Computed values

[DFT-LDA] Al3Pt2Sr2 [No. 12], (001) facet, thickness t = 12.9 Å: calculated bandgap energy = 0.00 eV
[DFT-LDA] ordered Mg0.875Hg0.125S0.25Te0.75 [No. 6]: conduction-band effective mass = 0.15 mₑ
[r2SCAN meta-GGA] Pd2VZn [No. 123], neutral Zn-site vacancy, 32-atom cell, μ_i = μ_i(pure element): energy of formation = 1.55 eV
[r2SCAN meta-GGA] Bi2CoTi4 [No. 140], (101) facet, thickness t = 4.4 Å (remark: doubtful: it includes the strain energy of another functional's geometry): surface energy γ = 1.42 J m⁻²
[MACE-MPA-0 (machine-learned potential)] Pd3Sb2 [Ibam]: E_form = -0.44 eV per atom
[B3PW91] WCl3Br [Immm], neutral Cl-on-Br antisite, 30-atom cell (remark: doubtful): calculated widest gap in the density of states around E_F = 1.480 eV
[DFT (PBEsol)] Ag2GeSr2 [No. 15]: E_form = -0.38 eV per atom
[TASK] Ca2Pd3Sb4 [No. 139], neutral Sb-site vacancy (next to 2 Pd), 36-atom host supercell: mean density of states in a window of roughly ±0.4 eV centred on E_F = 0.359 states/eV per atom
[r2SCAN+D3(BJ)] ordered Hg0.8Zn0.2Se0.4Te0.6 [No. 44], (100) facet, thickness t = 8.9 Å: ionization energy = 5.21 eV
[HSEsol] ordered Hg0.375Zn0.625S0.125Se0.875 [No. 6]: calculated widest gap in the density of states around E_F = 1.075 eV, calculated energy gap between occupied and unoccupied states = 1.075 eV
[HISS] magnesium orthosilicate [No. 164], H on the O site (site 1 of 2), site fraction 1/24: calculated widest gap in the density of states around E_F = 4.141 eV, calculated energy gap between occupied and unoccupied states = 3.001 eV, cell spin magnetic moment = 1 μ_B, largest local spin magnetic moment μ_spin = 0.156 μ_B; vs experiment: undoped Mg2SiO4 (forsterite, Pnma): band gap 8.4 eV (single crystal)
[DFT (PBEsol)] Cd6S5Se [No. 146], In on the Cd site (site 1 of 4), site fraction 1/12: calculated widest gap in the density of states around E_F = 0.763 eV, calculated energy gap between occupied and unoccupied states = 0.000 eV